Calculated properties

## polar Pca2₁ ZrO2 containing Zn on 3.12% of cation sites together with compensating O-site vacancies on 1.56% of O sites, (111) film, biaxial strain ε = +2%, one quasi-random cation arrangement in a Zr31ZnO63 cell
DFT-LDA results
remark: not checked against measurements
average clamped static dielectric constant: 28.1
static dielectric constant perpendicular to the film plane at constant strain: 28.6
⟨ε∞⟩: 5.44
static dielectric tensor component ε11 at fixed strain, with 1 along the long axis a: 22.5
strain-clamped static dielectric constant εbb: 30.0
static dielectric constant along the polar c axis at fixed strain: 32.0

## V_O with added H near the a-Al2O3/a-InGaZnO4 interface, depth in a-InGaZnO4 = 6.6 Å, relative to interface 2
TASK results
remark: one site in one model; the glass itself may hold the carrier; the passivant doesn't stay bonded at the defect; includes a wider rearrangement of the stack; the same calculation in HSE06 missed its lab check
(+3/+1) charge transition level above the VBM of amorphous InGaZnO4: 1.91 eV

## Al2O3 on (110) In0.5Ga0.5As, As atom (bonded to 1 H at 1.52 Å, 2 Ga at 2.48 to 2.56 Å and 1 In at 2.67 Å; 1.1 Å into the In0.5Ga0.5As from the interface) in a stack
r2SCAN ΔSCF on HSE06 geometries results
remark: atoms' shifts narrowly missed their lab check; one small model of the interface; the alloy is an ordered stand-in
As 3d binding energy shift relative to the average inside the In0.5Ga0.5As layer: 0.61 eV

## amorphous InGaZnO4, O atom (bonded to 1 In and 2 Ga; 3.59 Å from the defect) at interstitial H (charge -1; as a hydroxyl; nearest metals In at 2.4 Å, Zn at 2.5 Å, Ga at 2.6 Å, Zn at 2.9 Å and In at 3.0 Å)
HSE06 on r2SCAN geometries results
remark: such values missed their lab check; a learned potential made the glass; the structure isn't a minimum in HSE06; it may ionize in a larger cell; metals trap two of the electrons, and in HSE06 such forms are almost never as stable as charge +1
NQCC C_Q for ¹⁷O: 4.99 MHz